| Crystal | Space group | Case | Functional | Remark | Result |
|---|---|---|---|---|---|
| MnPtCu<sub>2</sub> | I4/mmm, #139 | - | DFT-r2SCAN | - | volume 13 Å3/atom |
| TaMo<sub>7</sub> | Cmmm, #65 | - | HISS | - | N(E) within ~0.2 eV of E<sub>F</sub> 0.404 states/eV per atom |
| KTlTeSe<sub>4</sub> | Cm, #8 | - | r2SCAN+SOC | doubtful: it includes the strain energy of another functional's geometry | E<sub>f</sub> -0.5 eV atom⁻¹ |
| Ba<sub>2</sub>HfS<sub>2</sub>Se<sub>2</sub> | I4/mmm, #139 | - | DD-r2SCANH | - | theoretical E<sub>g</sub> 1.8 eV |
| TiV2CN2 | Cm | - | rev-vdW-DF2 | - | N(E) within ~0.2 eV of E<sub>F</sub> 0.723 states/eV per atom |
| VMn<sub>2</sub> | I4/mmm, #139 | - | BLYP | - | E<sub>f</sub> -0.1 eV atom⁻¹ |
| Ti<sub>2</sub>Ag | I4/mmm, #139 | -0.5% uniaxial strain along [001] | SevenNet-l3i5 (machine-learned potential) | - | volume 17 Å3/atom |
| ScCuSi | Cmcm, #63 | - | DFT-PBEsol | - | theoretical E<sub>g</sub> 0.0 eV |
| CuInSiO<sub>4</sub> | Imma, #74 | - | MACE-MPA-0 (machine-learned potential) | - | volume 12 Å3/atom |
| AgSn<sub>2</sub> | I4/mcm, #140 | - | r2SCAN+SOC | - | N(E) within ~0.2 eV of E<sub>F</sub> 0.397 states/eV per atom |
| YScSeS | Pm | - | SCAN | doubtful: it includes the strain energy of another functional's geometry | E<sub>f</sub> -2.0 eV atom⁻¹ |
| TiSeTe | C2/m, #12 | - | N12 | - | N(E) within ~0.2 eV of E<sub>F</sub> 0.378 states/eV per atom |
| aluminum antimonate | Cmmm, #65 | - | SevenNet-l3i5 (machine-learned potential) | - | maximum phonon frequency at Γ (simulation cell) 761.4 cm-1 |
| HfTaAsP | P6<sub>3</sub>mc, #186 | - | DFT-PBEsol | - | elastic constant C<sub>33</sub> 262.1 GPa; elastic constant C<sub>44</sub> 146.0 GPa; Poisson's ratio from the Hill-averaged bulk and shear moduli 0.273; polycrystalline longitudinal sound velocity 5.045 km/s; transverse elastic wave velocity in the polycrystal 2.819 km/s; Debye temperature from elastic constants 360.6 K |
| ordered Ba<sub>0.5</sub>Sr<sub>0.5</sub>F<sub>2</sub> | P4/mmm, #123 | - | DFT-PBEsol | - | electron band mass 0.54 m0 |
| antifluorite Na2S | Fm-3m | - | PET-MAD-S 1.6+D3(BJ) (machine-learned potential) | - | lattice thermal conductivity (κ<sub>xx</sub> + κ<sub>yy</sub> + κ<sub>zz</sub>)/3 at 300 K 9.221 W m-1 K-1; Tr(κ<sub>L</sub>)/3 at 300 K with zero isotopic mass variance 9.260 W m-1 K-1 |